Calculated properties

Calculations on Au3Ga5Al (space group P3m1) with r2SCAN yield a cell volume per atom of 18.7 A^3/atom.
Calculations on BiTeS4 (space group P4/nmm) with r2SCAN+rVV10 yield a D_calc of 5.39 g/cm^3, an energy relative to the most stable decomposition products of 272 meV per atom, a cohesive energy of 2.81 eV/atom and a DOS(EF) of 0.24 per eV per atom.
With r2SCAN+rVV10, we obtain for NiMnS2 (space group R-3m) a net magnetic moment μ of 0.75 μ_B/atom.
Calculations on ZnAl2GeSe6 (space group Cc) with r2SCAN+rVV10 yield a D_calc of 4.14 g/cm^3, an energy relative to the most stable decomposition products of 70 meV per atom and a cohesive energy of 3.65 eV/atom.
With r2SCAN+rVV10, we obtain for boron subphosphide (B6P) (space group Cmce) a cell volume per atom of 9.1 A^3/atom.
Calculations on LaCu2Au4 (space group P21/c) with r2SCAN yield an E_form of -0.46 eV/atom.
With r2SCAN, we obtain for ordered ZnSn0.5Ge0.5P2 (space group I-4) an E_form of -0.28 eV/atom.
Calculations on MoNiIrSi2 (space group I4/mmm) with r2SCAN yield an E_form of -0.36 eV/atom.
With r2SCAN, we obtain for W (space group P63/mmc) an E_form of 0.57 eV/atom.
With r2SCAN, we obtain for rhombohedral perovskite BiAlO3 a bulk modulus of 133 GPa.
Calculations on Mo5O14Cl2 (space group P2_1) with r2SCAN+rVV10 yield a shear elastic modulus of 26 GPa and a Young's modulus of elasticity of 58 GPa.
Calculations on PrFeO3 (space group Pnma) with r2SCAN+U yield a largest altermagnetic splitting between spin-up and spin-down bands of 0.06 eV, a mean altermagnetic band splitting of 0.010 eV and an energy by which the lowest altermagnetic ordering is favored over its best non-AM competitor of 32.7 meV per magnetic atom.
Calculations on Ta3Pt4C (space group Cmcm) with r2SCAN yield a cell volume per atom of 14.9 A^3/atom.
Calculations on SrZr3CS5 (space group Pnma) with r2SCAN yield an E_form of -1.68 eV/atom.
With r2SCAN+U, we obtain for CuRuO2 (space group P21/m) an E_form of -0.86 eV/atom.
Calculations on cupric chloride (CuCl2) (space group I4_1/a) with r2SCAN yield an E_form of -0.73 eV/atom. Experiment gives CuCl2 (C2/m) a formation enthalpy of -220.1 kJ/mol, or -0.7604 eV/atom (298 K).
Calculations on zinc tin antimonide (ZnSnSb2) (space group R3m) with r2SCAN+rVV10 yield a net magnetic moment μ of 0.00 μ_B/atom.
Calculations on BiPa2S6 (space group C2/m) with r2SCAN+rVV10 yield a D_calc of 6.78 g/cm^3, an energy relative to the most stable decomposition products of 77 meV per atom, a cohesive energy of 5.22 eV/atom and a DOS(EF) of 0.31 per eV per atom.
Calculations on TeS7 (space group P2_1/c) (light: 450, lifetime: 1, gap: HSE06, bands: semilocal) with AMSET (on r2SCAN's bands) yield a μe in the photovoltaic cell of 34.7 cm² V⁻¹ s⁻¹ and a hole mobility in the cell of 15.2 cm² V⁻¹ s⁻¹.
With r2SCAN+rVV10, we obtain for Fe3VS4 (space group Cc) a net magnetic moment μ of 0.00 μ_B/atom.
With r2SCAN, we obtain for Co5Ni3 (space group Pm-3m) a shear elastic modulus of 82 GPa and a Young's modulus of elasticity of 218 GPa.
With diffusion Monte Carlo on cohesion (with LDA's fixed nodes, against r2SCAN+rVV10), we obtain for AlSiSe3 (space group P-31m) a ΔE_coh (DMC − DFT) of -0.12 eV/atom.
Calculations on Zr2Zn2Sn (space group P4/mbm) with r2SCAN yield an E_form of -0.39 eV/atom.
Calculations on Bi2IrO5 (space group C2/c) with r2SCAN+rVV10 yield an E_form of -1.19 eV/atom.
With r2SCAN, we obtain for Mg6As (space group Pm) a cell volume per atom of 22.4 A^3/atom.
With r2SCAN, we obtain for Ba2CuTe3 (space group P1) a D_calc of 5.40 g/cm^3, an energy relative to the most stable decomposition products of 50 meV per atom, a cohesive energy of 3.86 eV/atom and a DOS(EF) of 0.18 per eV per atom.
Calculations on IrSbP (space group P2_1/c) with r2SCAN yield a D_calc of 10.23 g/cm^3, an energy relative to the most stable decomposition products of -11 meV per atom and a cohesive energy of 4.98 eV/atom.
Calculations on Sc3MoN4 (space group C2) with HSE06 yield a calculated Eg^dir of 1.02 eV.
With HSE06, we obtain for La2MgGeO6 (space group R-3) a calculated Eg^dir of 6.12 eV.
With a fit to the RPA's screening (on r2SCAN's bands), we obtain for aluminium phosphate (AlPO4) (space group Fmmm) an inverse range of the dielectric screening of 1.24 Å⁻¹.
With HSE06, we obtain for tellurium tetrafluoride (TeF4) (space group P2_12_12_1) a calculated Eg^dir of 5.88 eV.
Calculations on SmFe10Si2 (space group Immm) with r2SCAN yield a shear elastic modulus of 79 GPa and a Young's modulus of elasticity of 198 GPa.